Calculated properties

Task: estimate the HSE06 result for K replacing Ga (KGa) in monoclinic Ga2O3 (charge +2, spin 2, on the Ga site with 4 O at a mean 1.84 Å, about C1 symmetry, nucleus: K with 5 O at 2.23 to 3.12 Å, part of the defect, 2.23 Å from the atom with the most spin) (remark: a lower, rearranged state exists; the ground state is unsure; the isotropic part lacks core polarization).
Answer: ³⁹K A_xx (principal hyperfine value of smallest magnitude) 9.75 MHz, ³⁹K hyperfine coupling, principal component of middle absolute value 12.6 MHz and principal hyperfine constant A of ³⁹K with the greatest absolute value 14.9 MHz

Q: What does PBEsol give for the [-12-10] step on the (10-10) surface of hexagonal Co (space group P63/mmc, No. 194) (unreconstructed, terrace ending in a close pair of planes, one layer high, from the vicinal (20-21) surface with terraces 7.9 Å wide, lowest-energy edge termination in PBEsol, whose least coordinated atom is Co with 8 neighbours, for the Co atom with 10 neighbours within 2.92 Å)?
A: The displacement u_⊥ from the bulk lattice site (normal to the vicinal plane, positive outwards) is 0.04 Å, the mean bond strain with respect to the bulk crystal is -0.1 %, the ε_d − E_F (occupied states only) is -2.10 eV and the local magnetic moment is 1.66 μ_B.

Q: What does PBEsol (partly with r2SCAN force constants) + T-matrix give for vanadium replacing Si in 4H-SiC (4H polytype, quasi-cubic (k) Si site, charge +1) (remark: not checked against measurements; the defect's scattering is probably a little low; a charged defect's resonance can depend on the cell's size; from a small supercell, whose images affect the defect strongly)?
A: The f_res,min from the phonon scattering phase shifts, sharp or broad resonance is 6.5 THz.

Task: estimate the r2SCAN+rVV10//rev-vdW-DF2 result for the reaction Ni(iPr-dad)2* → Ni(CH3CH(CH3)NCHCHNC(CH3)CH3)(iPr-dad)* + H* on Ni(111) (iPr-dad: 1,4-diisopropyl-1,4-diazabutadiene) (remark: the same calculation in rev-vdW-DF2 missed its lab check; its magnetic state may differ from rev-vdW-DF2's; the barrier may be far too high, as the path may not begin at the reactant's lowest pose).
Answer: E_a from the adsorbed reactant 0.53 eV and E_a,app (from the gas-phase reactant) -3.14 eV

Task: estimate the r²SCAN result for a Ga atom (bonded to 4 O; 3.39 Å from the defect) at interstitial H (charge -1; as H on metal; nearest metals Zn at 1.9 Å, Ga at 2.0 Å, In at 2.1 Å, In at 3.1 Å and In at 3.1 Å) in amorphous In-Ga-Zn oxide (In:Ga:Zn = 10:1:1) (remark: such values missed their lab check; a learned potential made the glass; usually not the lowest form at this charge).
Answer: nuclear quadrupole coupling constant C_Q of ⁷¹Ga -19.1 MHz and quadrupolar asymmetry parameter η_Q 0.87

Task: estimate the r2SCAN ΔSCF result for an O atom (neighbours Ga at 1.90 Å (which has 4 O), Zn at 2.01 Å (4 O), In at 2.08 Å (5 O), Zn at 2.18 Å (5 O)) in amorphous indium gallium zinc oxide with an atomic ratio of In:Ga:Zn = 5:1:6 (defect-free, quenched sample 5) (remark: not checked against measurements; a learned potential made the glass).
Answer: O 1s core-level shift (CLS) from the mean O binding energy in the pristine film 0.62 eV

Task: estimate the r2SCAN molecular dynamics result for a recoiling F atom in AlF3 (α-AlF3 structure, bonded to 2 Al, 176-atom cell at 0 K, kicked about 3° off [0001], 54° from pointing at a bonded neighbour, on a line that passes 0.8 Å from the F atom 4.1 Å ahead).
Answer: peak kinetic energy of the most energetic secondary recoil for a primary recoil of 11.9 eV 1.2 eV, peak kinetic energy of the most energetic secondary recoil for a primary recoil of 14.3 eV 1.3 eV, peak kinetic energy of the most energetic secondary recoil for a primary recoil of 15.7 eV 1.4 eV and peak kinetic energy of the most energetic secondary recoil for a primary recoil of 17.2 eV 1.5 eV

Task: estimate the r2SCAN on r2SCAN+rVV10 geometries result for the adsorbed product of the step N-Ti(NEtMe)3* + NH3 → N-Ti(NH2)(NEtMe)2* + HNEtMe (earlier: Ti(NEtMe)4 binds at N-H and loses NEtMe as HNEtMe) on TiN(111) with a complete NH monolayer at the would-be N positions (coverage 1.08 per nm²) (remark: an idealized termination; the product may have lower forms).
Answer: electron work function (EWF) with adsorbate 3.13 eV

Task: estimate the r2SCAN+rVV10 result for interstitial tungsten within the layer of free-standing single-layer 2H-MoS2 (remark: the same atoms are lower as another defect; such values missed their lab check).
Answer: trap level E_t − E_v (0/+) 0.19 eV, trap depth E_c − E_t (0/+) 1.58 eV, vacuum-aligned ε(+1/0) -5.97 eV, trap level E_t − E_v (-/0) 2.07 eV, trap depth E_c − E_t (-/0) -0.30 eV and vacuum-aligned ε(0/-1) -4.09 eV

Task: estimate the HSE06 on r2SCAN geometries result for a Ga atom (bonded to 4 O; 2.67 Å from the defect) at interstitial H (charge +1; as a hydroxyl; nearest metals Ga at 2.5 Å, Zn at 2.6 Å, Ga at 2.7 Å, In at 2.7 Å and In at 2.8 Å) in amorphous indium gallium zinc oxide with an atomic ratio of In:Ga:Zn = 1:1:2 (remark: such values missed their lab check; a learned potential made the glass; includes a lasting rearrangement of the glass).
Answer: nuclear quadrupole coupling constant C_Q of ⁷¹Ga 16.9 MHz

Q: What does RPBE ΔSCF on r2SCAN+rVV10 geometries give for a C atom (bonded to 3 H and N; one of 8 alike) of intact adsorbed Hf(NMe2)4 on Ir(111)-(2×2) with 0.25 ML of O in fcc sites (coverage 0.98 per nm²) (remark: not checked against measurements)?
A: The core-level C 1s binding-energy shift (relative to C bonded to 3 H and N in gaseous Hf(NMe2)4, a mean over 8 such atoms, after adding the adsorbate-free surface's work function) is -0.92 eV.

Q: What does RPBE//r2SCAN+rVV10 give for the reaction Cu(OCH3)* → Cu vacancy + Cu(OCH3)(g) at a top Cu atom (originally bonded to 3 Cl) on (110) facet of CuCl (1.60 nm² cell) (remark: not checked against measurements; the whole slab distorted, so it may not be the real surface)?
A: The ΔE_des of the etch product is 1.81 eV.

Task: estimate the LAK on r2SCAN geometries result for a Ga atom (bonded to 5 O; to 4 O without the defect; 3.37 Å from the defect) at interstitial H (charge -1; as H on metal; nearest metals Zn at 1.7 Å, Ga at 1.9 Å, Ga at 2.8 Å, In at 2.8 Å and Zn at 2.9 Å) in amorphous indium gallium zinc oxide with an atomic ratio of In:Ga:Zn = 1:3:6 (remark: such values missed their lab check; a learned potential made the glass; usually not the lowest form at this charge).
Answer: nuclear quadrupole coupling constant C_Q of ⁷¹Ga 19.2 MHz

Task: estimate the HSE06 (partly with r2SCAN force constants) + T-matrix result for C on Al's site in α-Al2O3 (space group R-3c) (charge +1, C relaxed off the site) (remark: not checked against measurements; the defect's scattering is probably a little low; a charged defect's resonance can depend on the cell's size).
Answer: f_res,min from the phonon scattering phase shifts, sharp or broad resonance 7.6 THz

Q: What does r²SCAN give for the C-H pair (C_As–H_i) in CuAu-I ordered In0.5Ga0.5As (In and Ga in alternate (001) planes (the real alloy is mostly random), charge 0, Cs symmetry, local vibrational mode: the 3rd highest of 6, a bend or wag of H across its bond to C) (remark: the structure may be metastable in r2SCAN)?
A: The ¹²C→¹³C isotope shift of the harmonic frequency for the defect's C atom is -4.5 cm^-1.

Q: What does r2SCAN+rVV10 give for a 6-atom Sn cluster on monolayer MoTe2 (lowest flat-lying form) (remark: the flat form isn't level)?
A: The smallest Sn-Sn separation within the cluster is 2.80 Å, the minimum distance to surface Te atoms is 3.03 Å, the q_B(cluster) is 0.26 e, the total Hirshfeld spin moment of the cluster is 0.1 μ_B and the cluster–support adhesion energy, E_adh (gas-phase cluster fixed in the adsorbed geometry as reference, positive for binding) is 1.49 eV.

Q: What does HSE06 on r2SCAN geometries give for an In atom (bonded to 5 O; 3.75 Å from the defect) at interstitial H (charge -1; as H on metal; nearest metals Ga at 1.8 Å, In at 1.9 Å, Zn at 3.0 Å, In at 3.4 Å and In at 3.4 Å) in amorphous indium gallium zinc oxide with an atomic ratio of In:Ga:Zn = 3:1:1 (remark: such values missed their lab check, which had only other elements; a learned potential made the glass; usually not the lowest form at this charge)?
A: The ¹¹⁵In quadrupole coupling C_Q (eQV_zz/h) is -233 MHz.

Task: estimate the r²SCAN result for the polar orthorhombic Pca21 phase of ZrO2 in which aluminum replaces 12.5% of the cations, filling consecutive cation planes normal to c one at a time, and 3.12% of the oxygen atoms are removed for charge balance (stress-free, Zr28Al4O62 cell, uniform polarization reversal with oxygen crossing the cation planes, through Pbcm) (remark: not checked against measurements; the polar phase is strongly distorted).
Answer: switching barrier E_b 104.3 meV per formula unit, energy of the switched state relative to the initial state, with the dopant sites unchanged -0.1 meV per formula unit and switched charge density along c divided by two (P_s) 76.2 μC cm⁻²

Task: estimate the HSE06 result for the B-K pair (B_Si–K_i) in alpha-quartz SiO2 (space group P3221, No. 154) (charge +1, spin 1/2, about C1 symmetry, nucleus: O with 2 Si at 1.59 to 1.62 Å, 2.6 Å from the atom with the most spin).
Answer: Fermi contact hyperfine coupling a_iso of ¹⁷O -2.23 MHz, A_dip(¹⁷O) (A∥ = A_iso + 2A_dip) -3.56 MHz, ¹⁷O quadrupolar coupling constant C_Q -4.88 MHz, electric field gradient asymmetry parameter 0.32, spin density integrated over the atom's Voronoi cell 0.016 electrons and l = 1 component of the spin population in the atom's PAW sphere 0.016 electrons

Task: estimate the r2SCAN ΔSCF on r2SCAN+rVV10 geometries result for a surface Ga atom (bonded to H and 3 N; 0.1 Å above the adsorbate-free surface's top heavy atom; one of 2 alike) beside reacted Si2H6 (split into H4Si2 (on N) and 2 × H (on Ga)) on clean GaN(10-10) slab (coverage 1.01 per nm²) (remark: its lab check passed, but had no case like this; its calibration, in a metal, may not carry over; other products may be lower).
Answer: Ga 2p3/2 BE (vs. E_vac of the adsorbate-free surface, one-point calibration to experiment) 1121.92 eV

Q: What does r2SCAN+rVV10 with HSE06 band edges give for I replacing Se (ISe) in hexagonal CdSe (remark: this method missed its lab check)?
A: The highest stable defect charge state is 1 e and the lowest charge state that is stable is 0.00 e.

Q: What does RPBE//r2SCAN+rVV10 give for the reaction Cr(hfac)2* + F* + Hhfac(g) → Cr(hfac)3* + HF(g) at a top Cr atom (originally bonded to 5 F) on 5-coordinated surface site of CrF3 (01-12) (1.27 nm² cell) (remark: not checked against measurements; a state may be metastable; crowded by its periodic images; its electronic state is in doubt)?
A: The reaction energy for uptake of the ligand is 2.19 eV.

Task: estimate the r2SCAN+rVV10 result for the band of the rock of CH3 bonded to Al (mixed with the Zn-O stretch of O bonded to Al and three Zn; Al-C stretch of CH3 bonded to Al; the 4th highest in wavenumber of 4 such; one mode per cell) at the reacting site before the step AlMe2* → AlMe* + Me* (earlier: AlMe3 monomer dissociates at its bond to Me) on bare a-InGaZnO4 (1.2 nm² cell) (remark: not checked against measurements; one small patch, and a learned potential made the glass).
Answer: infrared band strength per cell for out-of-plane polarisation 1.8 km/mol

Q: What does G0W0@ωB97X-D3(BJ)//ωB97X-D3(BJ) give for gaseous Ta(SH)2 (name: bis(sulfanyl)tantalum) (remark: not checked against measurements; a ground state's spin is unsure)?
A: The IE of occupied level 7, numbered from the top with degenerate levels merged is 12.3 eV, the IE of occupied level 8, numbered from the top with degenerate levels merged is 14.3 eV, the IE of occupied level 9, numbered from the top with degenerate levels merged is 22.1 eV and the IE of occupied level 10, numbered from the top with degenerate levels merged is 22.6 eV.

Task: estimate the RPBE//r2SCAN+rVV10 result for fluorinated m-ZrO2(001) [7.5 bridging F nm⁻², 5.6 O nm⁻² → 2 F each] (1.07 nm² cell).
Answer: E_vac(modified) − E_vac(unmodified), each relative to the potential deep in the slab 1.16 eV

Task: estimate the r2SCAN on r2SCAN+rVV10 geometries result for a Ta atom (in Cl3Ta; bonded to 3 Cl, and to 3 N of the surface) of the adsorbed product of the step N-TaCl4* + H → N-TaCl3* + HCl (earlier: TaCl5 binds at N-H and loses Cl as HCl) on θ-TaN(0001), with a full layer of NH in the places of the next N (coverage 1.12 per nm²) (remark: an idealized termination; the program warned about the relaxation's electronic state; the product may have lower forms).
Answer: ground-state partial charge on Ta from Bader analysis 2.47 e, QTAIM charge of Ta in the presence of the core hole, including the hole's charge 2.08 e and number of electrons gained by the adsorbate on core-hole formation from Bader analysis, which overestimates the charge transfer 1.20

Q: What does LDA give for bilayer CdI2 in antiparallel alignment as it slides from the AbC AcB to the AbC BaC configuration (sites lettered from the bottom, anions in capitals) (remark: the same calculation in r2SCAN+rVV10 missed its lab check)?
A: The FK-model width of a shear domain boundary is 2.83 nm.

Q: What does r2SCAN+rVV10 give for Sc,W-codoped polar orthorhombic HfO2 (Pca2₁) with 6.25% Sc and 3.12% W on the cation sites (stress-free, one quasi-random Hf29Sc2WO64 cell, uniform polarization reversal with the polar and spacer layers swapping roles)?
A: The mean anion displacement relative to the cations is 0.568 Å and the effective charge per anion over the polarization reversal path is -1.95 e.

Task: estimate the r2SCAN+rVV10 with HSE06 band edges result for Se replacing Te (SeTe) in monoclinic BiSbTe3 (space group P2/m, No. 10) (an ordered alloy, on the 1e site with 2 Sb + 4 Bi neighbours at a mean 3.23 Å, in the growth that favours it most, with chemical potentials relative to the elements of -0.37 eV for Se and 0 eV for Te) (remark: an unsure finite-size correction; not checked against measurements).
Answer: formation energy at the VBM for charge state 0 0.12 eV and defect formation energy with E_F halfway between the VBM and CBM 0.12 eV

Q: What does TASK give for interstitial H in the HfSiO4/Si(001) interface region (3.7 Å into the Si from interface 1, the upper (001) face of Si against HfSiO4, bonded to 2 Si at charge +1, bonded to 1 Si at charge -1) (remark: one site in one model; shallow levels aren't counted; its depth differs with its charge)?
A: The equilibrium charge state at E_F = E_VBM of Si is 1 e and the q at E_F = E_CBM of Si is -1 e.

Task: estimate the r2SCAN+rVV10//rev-vdW-DF2 result for the reaction Co(CH3CH(CH3)NC(CH2)NCH(CH3)CH3)(iPr-amd)* → Co(iPr-amd)* + CH3CH(CH3)NC(CH2)NCH(CH3)CH3* on Co/Si-terminated CoSi2(110) (iPr-amd: N,N'-diisopropylacetamidinate) (remark: this method puts whole depositions too far uphill).
Answer: ΔE_rxn (species adsorbed separately) -2.78 eV

Q: What does RPBE give for a 5-atom Mg cluster on Ru(0001), with a full layer of H in fcc hollows (lowest form found, unreacted with the surface) (remark: the same calculation in r2SCAN+rVV10 missed its lab check)?
A: The energy released per atom when isolated adatoms aggregate into the cluster (positive if exothermic) is 0.25 eV, the detachment energy of one atom to an isolated adatom is 0.36 eV, the energy per atom above the bulk-metal reference is 0.19 eV, the average binding energy per atom of the supported cluster, free-atom reference (positive = bound) is 1.15 eV and the reaction energy for dissociation into adsorbed fragments of 3 and 2 atoms is 0.13 eV.